Simulation summary

amorphous InGaZnO4 of low density (5.24 g/cm³), O atom (of a hydroxyl; neighbours Zn at 2.01 Å (which has 4 O), Zn at 2.06 Å (5 O), In at 2.45 Å (6 O); H at 0.975 Å; 0.98 Å from the defect) at interstitial H (charge -1; as a hydroxyl; nearest metals Ga at 2.4 Å, Zn at 2.5 Å, Zn at 2.5 Å, In at 2.6 Å and In at 3.1 Å) by LAK ΔSCF on r2SCAN geometries (remark: a learned potential made the glass; metals trap two of the electrons, and in HSE06 such forms are almost never as stable as charge +1; includes a lasting rearrangement of the glass; without the cell's charged background, about 0.2 eV higher per unit of positive charge) -> O 1s core-level binding energy shift relative to the O average in the defect-free film 0.69 eV
wz-GaN with a cation-site La concentration of 33.3%, cell and ions relaxed to zero stress, single Ga₃₂La₁₆N₄₈ SQS cell by PBEsol (remark: not checked against measurements) -> piezoelectric coupling coefficient kt^2 3.4 %
amorphous SiO₂ with 4.1×10¹⁴ OH/cm², reaction [C2H3O2]* + WCl5 → Cl* + [C2H3O2]WCl4 at a full inhibitor layer of acetic acid (bound by AcOH + OH* → C2H3O2* + H2O; 3.4 per nm²), less one molecule per cell,, supercell area of 1.45 nm² by r2SCAN+rVV10 (remark: an unconfirmed saddle; one patch of a glass that a learned potential made; the slab has a lower form) -> r‡(W–O) for the reacting atoms 2.37 angstrom, r‡(Cl–Si) for the reacting atoms 2.48 angstrom, r‡(W–Cl) for the reacting atoms 2.56 angstrom, r‡(O–Si) for the reacting atoms 1.86 angstrom
reaction Hf(N(CH3)2)3(NH2)* → Hf(N(CH3)2)2(NH2)* + N(CH3)2* on Hf/N-terminated HfN(100) by RPBE//rev-vdW-DF2 (remark: this method puts whole depositions too far uphill; the program warned about an electronic state) -> reaction energy with each species adsorbed separately 0.56 eV
P2O5-SiO2 glass with an atomic ratio Si:P of 8:1 (model composition Si₃₂P₄O₇₄), one Xe atom, bottleneck of one cell, ring = 9 Si + 1 P + 10 O, d(bottleneck center–nearest atom) = 2.21 Å in the unperturbed host, guest–host d_min = 2.89 Å for Xe···O by PBE0-D3(BJ) on r2SCAN+rVV10 geometries (remark: not checked against measurements; the glass is a bond-switching model) -> overall permeation barrier along the optimal minimum-energy path (MEP) through the glass, referenced to the isolated gas species 2.23 eV, energy barrier for diffusion along the easiest path through the glass (highest point minus lowest-energy site) 1.98 eV
zinc-blende AlAs (F-43m), Ta on Al's site by r²SCAN -> Bader charge on Ta for defect charge state q = +2 1.61 e, Bader charge on Ta for defect charge state q = +1 1.47 e, Bader charge on Ta for defect charge state q = 0 1.29 e
oxygen vacancy with added hydrogen and fluorine near the interface between amorphous SiO₂ and amorphous InGaZnO₄ (model 2), d_int = 0.5 Å (in a-InGaZnO₄, from interface #2) by r²SCAN (remark: one site in one model; shallow levels aren't counted) -> most stable charge state over the full EF range of the a-InGaZnO₄ bandgap 2 e
beta-silicon nitride, C interstitial, spin-polarized, total moment 2 μB at charge state 0 and 1 μB at charge state -1 by r²SCAN (remark: the carrier changes its orbital on the way; from an extrapolated curve; such barriers missed their lab check, and real ones can be far lower) -> hole capture barrier Eb (classical, CCD, initial charge state q = -1) 0.05 eV
Ru substituting for one Ti atom at a depth of 0.2 Å in Si/Ti-terminated Ti₅Si₃(0001) by rev-vdW-DF2 (remark: this method missed its lab check on pure metals) -> energy to replace one titanium atom with ruthenium using the elemental solids as reservoirs -0.06 eV, seg. energy (ref. like site at depth 5.1 Å, negative favors this site) -0.74 eV
clean W(110) surface, C atom (in C5O5W; bonded to O and W, and to 3 W of the surface; one of 2 alike) of the adsorbed product of the step W(CO)6 → W(CO)5* + CO*, surface coverage 0.88 nm⁻² by r2SCAN ΔSCF on r2SCAN+rVV10 geometries (remark: its lab check passed, but had no case like this; the product may have lower forms) -> binding energy Eb of the carbon 1s level with respect to the Fermi energy after calibration to one experimental line 284.30 eV
cristobalite-like GeSe2 (I-42d), F on Se's site by HSE06 (remark: this method missed its lab check) -> upper limit of the stable charge-state range 1 e, lowest thermodynamically stable charge state -1 e
amorphous oxide with a metal composition of In:Ga:Zn = 1:3:2, O atom (bonded to 2 In and 1 Ga; 3.89 Å from the defect) at an O vacancy (charge 0; the missing O was bonded to 1 In and 2 Ga; nearest metals Ga at 1.5 Å, Ga at 1.6 Å, In at 2.7 Å, Zn at 3.3 Å and In at 3.5 Å) by r²SCAN (remark: such values missed their lab check; a learned potential made the glass) -> ¹⁷O quadrupolar coupling constant C_Q 5.68 MHz, EFG asymmetry parameter η 0.31
reaction MoH2(cyclo[CCHCHCHCH])(Cp)* → MoH2(Cp)* + cyclo[CCHCHCHCH]* on Mo(111) by harmonic transition-state theory on optB88-vdW//rev-vdW-DF2 (remark: the same calculation in rev-vdW-DF2 missed its lab check on barriers) -> decadic logarithm of the forward rate coefficient in s⁻¹ at 200 °C 7.7, decadic logarithm of the forward rate coefficient in s⁻¹ at 300 °C 8.6, decadic logarithm of the forward rate coefficient in s⁻¹ at 400 °C 9.3, 300 °C reverse rate constant per site at unit coverages, log10(k/s⁻¹) 6.5
pair of neutral He and Zn atoms in vacuum, He → Zn (at rest), vs. E_lab, classical scattering on the repulsive part of V(r), lowest state found by scalar-relativistic r2SCAN (remark: not checked against measurements) -> stopping cross section due to elastic nuclear collisions at 106 eV 14.4 eV Å², stopping cross section due to elastic nuclear collisions at 318 eV 20.3 eV Å², stopping cross section due to elastic nuclear collisions at 1061 eV 26.5 eV Å², stopping cross section due to elastic nuclear collisions at 3184 eV 28.8 eV Å²
e + B(SiH₃)Cl₂ → Cl + B(SiH₃)Cl+ + 2e (dissociative ionization, gas phase) by CCSD(T)//ωB97X-D3(BJ) (remark: not checked against measurements) -> thermochemical onset at 0 K 11.86 eV
TaN (tantalum nitride) (P6̄m2, hexagonal), WC structure, sheared on the (101̄1) plane in the [1̄21̄0] direction, all other stresses zero by r²SCAN -> minimum phonon frequency over q-points commensurate with a small supercell at a shear strain of 17.5% (excluding acoustic modes at Γ, imaginary given as negative) 2.67 THz
GaN (gallium nitride), Al interstitial, charge state +3, free-carrier scattering neglected, defect concentration 1 × 10²⁰ cm⁻³, directionally averaged by r2SCAN + T-matrix and Boltzmann transport (remark: this method missed its lab check on dopants that give free carriers; the defect's scattering is probably a little low) -> lattice contribution to thermal conductivity at 300 K including boundary scattering with Lb = 20 nm 12.7 W/(m K), lattice contribution to thermal conductivity at 300 K including boundary scattering with Lb = 100 nm 22.5 W/(m K), lattice contribution to thermal conductivity at 300 K including boundary scattering with Lb = 1000 nm 38.4 W/(m K)
polar orthorhombic (Pca21) ZrO₂ with Y on 12.5% of the cation sites and compensating vacancies on 3.12% of the O sites, fully relaxed, one Zr₂₈Y₄O₆₂ SQS, uniform switching through the tetragonal P4_2/nmc structure by HSE06 on r2SCAN+rVV10 geometries (remark: not checked against measurements; a more distorted form of the stress-free polar phase is lower; the reversed state isn't stable) -> ΔE‡ to reach the t phase 6.7 meV per formula unit
CH₂* dissociation to CH* + H* on I/Ir(111) with 5.8 I atoms/nm², A = 1.03 nm² by harmonic transition-state theory on rev-vdW-DF2 (remark: this method missed its lab check on clean surfaces' barriers; the saddle is mainly another motion than the bond's breaking) -> 300 °C reverse rate constant per site at unit coverages, log10(k/s⁻¹) 5.6
gaseous BH3(thf), thf: tetrahydrofuran by PBE0-D3(BJ) -> dipole moment μ 5.47 D, HOMO eigenvalue -7.67 eV, computed HOMO–LUMO gap 7.25 eV, ZPE correction to the electronic energy 394.3 kJ/mol, entropy at 298 K and standard pressure 337 J/(mol K), harmonic frequency of the mode with the highest IR intensity 2502 cm-1
atom of silicon replacing aluminum at the coincidence interface joining the (111) face of Al₃Sc to the (0001) face of ruthenium, solute coverage 1 atom per 0.87 nm², 3:13 coincidence cell, 16.1° rotation, Ru strained 2.7% and 2.7% by PBEsol (remark: not checked against measurements; an idealized interface, with no sites tried inside the Ru) -> solute segregation energy to the energetically preferred site from a substitutional site in bulk Al₃Sc (negative if bound) -0.34 eV
Si(110), with one H on each top Si atom, reaction Si-H* + SiH3Cl → Si-SiH2Cl* + H2, 1.25 nm² cell by r2SCAN+rVV10 -> length of the new Si-Si bond in the product 2.36 Å
transfer of the cyclic CCHCHCHCH ligand from adsorbed Rh(cyclo[CCHCHCHCH])(CO)₂ to the Rh(111) surface, giving Rh(CO)₂* and cyclo[CCHCHCHCH]* by harmonic transition-state theory on rev-vdW-DF2 (remark: this method missed its lab check on barriers; the saddle has no imaginary mode on a rigid slab) -> 300 °C reverse rate constant per site at unit coverages, log10(k/s⁻¹) 12.4
AlN (aluminum nitride), defect pair of an Al vacancy and a C dopant on a N site, charge-state-specific ground-state geometry by HSE06 (remark: the pair may not be bound; its two charges lie on unlike sites or axes; not checked against measurements) -> (-2/-3) charge transition level above the VBM at -1.5% hydrostatic volume change 3.242 eV, (-2/-3) charge transition level above the VBM at +1.5% hydrostatic volume change 3.118 eV, (-2/-3) charge transition level above the VBM at -2% biaxial strain in the (001) plane 3.233 eV, (-2/-3) charge transition level above the VBM at +2% biaxial strain in the (001) plane 3.051 eV, (-2/-3) charge transition level above the VBM at -1% strain under uniaxial stress along [100], most favorable defect orientation 3.182 eV, (-2/-3) charge transition level above the VBM at +1% strain under uniaxial stress along [100], most favorable defect orientation 3.125 eV